Simulation summary

Compound  Space group  Functional  Smallest first-neighbour distance of titanium [Å]  Longest Ti–X distance (X = first-shell neighbor) [Å]
TiIrPd2Si4  Pm, no. 6  GGA-PBEsol  2.502  2.502
ordered Zr0.5Ti0.5O2  Pc, no. 7  GGA-PBEsol  1.835  2.075
WTiO4  C2/m, no. 12  GGA-PBE  1.937  1.987
Ti4S7Te  Pm  PBE+D3(BJ)  2.339  2.487
ordered Hf0.5Ti0.5O2  P2_1/m, no. 11  GGA-PBE  1.750  1.993